crystal & symmetry & functional & energy relative to the Pca21 phase [meV/atom] \\
\hline
HfO2 & P42/nmc & PBE & 22.85 \\